Simulation summary

hexagonal Ti6PtTe2 (P-62m) / PET-MAD-S 1.6 (machine-learned potential) (remark: without LO-TO splitting) / top zone-centre optical mode 310 cm^-1
hexagonal silver aluminium oxide(10-10) slab (P63/mmc), 10.0 Å thick / AM05 / E_vac − E_CBM 4.02 eV
orthorhombic TaTi7N4 (Imma), intermediate pair configuration / r2SCAN+SOC / N(E) within ~0.4 eV of EF 0.453 states/eV per atom
tetragonal Au4Si(110) slab (I-42m), 8.0 Å thick / HSEsol (remark: doubtful: it includes the strain energy of another functional's geometry) / surface energy σ 1.01 J/m²
ilmenite-type CuVO3 (R-3), Pb_V, 1 of 8 replaced / HSE06 / total spin magnetic moment of the cell 1 μ_B
trigonal Sr3HfAl2O9 (P-3m1), neutral V_Sr (site 1 of 2), periodic cell with 45 atoms / PBEsol / N(E) within ~0.4 eV of EF 0.714 states/eV per atom
trigonal CsFeS2O8 (P-3) / revTPSS (remark: not the ground state; doubtful: it includes the strain energy of another functional's geometry) / ΔEf -1.46 eV atom⁻¹
trigonal PdAuNiSn2(11-20) slab (P3m1), 6.6 Å thick / r²SCAN / average distance from each atom to its closest neighbor 2.626 angstrom / film thickness (nucleus to nucleus) 4.773 angstrom / shortest interatomic distance 2.509 angstrom